Simulation summary

Ba5Au2O8 [I4/mmm] by DFT-r2SCAN → formation enthalpy -2.12 eV per atom